Computed values

formula; symmetry; method; elastic Debye temperature [K]
MgLi₂P; Pnma, #62; MACE-MPA-0 (machine-learned potential); 495.4